Computed values

formula & case & functional & remark & result \\
\hline
Ni at the Σ7 (111) twist grain boundary in fcc Cu & one solute atom per 1.16 nm² & PBEsol & only its sign in r2SCAN was checked against measurements & Rice-Wang change in work of separation per solute atom, solute at its most stable site on either fracture surface (negative if embrittling) 0.01 eV \\
gas-phase dissociative electron attachment e⁻ + PdCpH → PdH + Cp⁻ & - & r²SCAN-D4//ωB97X-D3(BJ) & not checked against measurements & 0 K thermochemical threshold energy 0.43 eV \\